Calculated properties

## VW [Pm-3m]
DFT (r2SCAN) results
D_calc: 13.52 g cm⁻³
avg. NN distance r_NN: 2.656 Å
a-axis lattice constant: 3.066 Å
average distance from the W site to its 8 nearest neighbors: 2.656 Å

## PbZn3SeTe3 [#25]
DFT (r2SCAN) results
D_calc: 5.781 g cm⁻³
avg. NN distance r_NN: 2.627 Å
a-axis lattice constant: 4.406 Å
cell parameter along the b axis: 8.763 Å
unit cell dimension c: 6.436 Å
average distance from the Zn site to its 4 nearest neighbors: 2.642 Å

## Ti2Co3NiAl6 [#107]
DFT (r2SCAN) results
D_calc: 5.287 g cm⁻³
avg. NN distance r_NN: 2.511 Å
a-axis lattice constant: 3.975 Å
unit cell dimension c: 19.61 Å
average distance from Ni to its 8 nearest neighbors: 2.465 Å
average distance from Co to its 8 nearest neighbors: 2.455 Å

## W2MoPt [Pmmm]
DFT (r2SCAN) results
D_calc: 17.44 g cm⁻³
avg. NN distance r_NN: 2.681 Å
a-axis lattice constant: 2.681 Å
cell parameter along the b axis: 4.117 Å
unit cell dimension c: 5.681 Å
average distance from the Mo site to its 12 nearest neighbors: 2.818 Å

## AgCoSe2 [C2/m]
DFT (r2SCAN) results
D_calc: 6.720 g cm⁻³
avg. NN distance r_NN: 2.406 Å
average distance from Se to its 4 nearest neighbors: 2.406 Å

## FeN [I4/mmm]
DFT (PBEsol) results
D_calc: 7.216 g cm⁻³
avg. NN distance r_NN: 2.001 Å
a-axis lattice constant: 2.834 Å
unit cell dimension c: 4.003 Å
average distance from the Fe site to its 6 nearest neighbors: 2.003 Å

## Ba6SeTe3S2 [C2]
DFT (PBEsol) results
D_calc: 5.017 g cm⁻³
avg. NN distance r_NN: 3.251 Å
a-axis lattice constant: 8.191 Å
cell parameter along the b axis: 14.19 Å
unit cell dimension c: 8.185 Å
interaxial angle β in the conventional cell: 110.0 deg

## PdTl2F6 [Fm-3m], -0.75% uniaxial strain along [110]
DFT (r2SCAN) results
D_calc: 6.711 g cm⁻³
avg. NN distance r_NN: 2.161 Å
distance from fluorine to the closest atom in its first coordination shell: 1.918 Å
maximum first-shell bond length around fluorine: 1.919 Å
avg. transverse strain ε_T: 0.272 %

## SrCa3Zn6Ga2 [R3m]
DFT (r2SCAN) results
D_calc: 5.032 g cm⁻³
avg. NN distance r_NN: 2.897 Å
a-axis lattice constant: 5.547 Å
unit cell dimension c: 27.48 Å
average distance from the Zn site to its 6 nearest neighbors: 2.781 Å

## ZrSi2Ge3 [P3m1]
DFT (r2SCAN) results
D_calc: 4.260 g cm⁻³
avg. NN distance r_NN: 2.445 Å
a-axis lattice constant: 3.976 Å
unit cell dimension c: 20.80 Å
average distance from the Zr site to its 4 nearest neighbors: 2.643 Å

## MgHg5S2Te4 [#156]
DFT (r2SCAN) results
D_calc: 6.948 g cm⁻³
avg. NN distance r_NN: 2.709 Å
a-axis lattice constant: 4.488 Å
unit cell dimension c: 21.95 Å
average distance from the Mg site to its 4 nearest neighbors: 2.772 Å

## KZnAuSe2 [#67]
DFT (r2SCAN) results
D_calc: 5.665 g cm⁻³
avg. NN distance r_NN: 2.674 Å
a-axis lattice constant: 6.104 Å
cell parameter along the b axis: 13.38 Å
unit cell dimension c: 6.595 Å
average distance from Zn to its 4 nearest neighbors: 2.493 Å

## Re2CoZn [#99]
DFT (r2SCAN) results
D_calc: 15.16 g cm⁻³
avg. NN distance r_NN: 2.539 Å
a-axis lattice constant: 3.029 Å
unit cell dimension c: 5.933 Å
mean first-shell distance ⟨R⟩ for the Re site: 2.728 Å

## In2AlGaB2P6 [P1]
hybrid DFT (HSE06) results
D_calc: 3.990 g cm⁻³
avg. NN distance r_NN: 2.148 Å
a-axis lattice constant: 6.475 Å
cell parameter along the b axis: 6.479 Å
unit cell dimension c: 6.539 Å
average distance from Ga to its 4 nearest neighbors: 2.356 Å

## Ra4Sr2Se3S3 [#5]
DFT (PBEsol) results
D_calc: 5.790 g cm⁻³
avg. NN distance r_NN: 3.150 Å
a-axis lattice constant: 7.923 Å
cell parameter along the b axis: 13.74 Å
unit cell dimension c: 7.917 Å
interaxial angle β in the conventional cell: 110.0 deg

## Cu2CaGeS4 [#121]
DFT (r2SCAN) results
D_calc: 3.743 g cm⁻³
avg. NN distance r_NN: 2.316 Å
a-axis lattice constant: 5.884 Å
unit cell dimension c: 9.432 Å
average distance from the Ca site to its 4 nearest neighbors: 2.736 Å